First-principles data

According to PBEsol, a (010) thin film of Ag3MnF7 (about 11 Å thick (on the ordered crystal's own axes)) has a unit-cell parameter a of 5.922 Å, a lattice parameter b of 7.323 Å, an average nearest-neighbor distance of 1.956 Å and a geometric thickness (center to center of the outermost atoms) of 9.892 Å.
At the r2SCAN level, a (100) slab of BaAu2SnSb in I-4m2 (4.7 Å film) shows a work function Φ of 3.51 eV.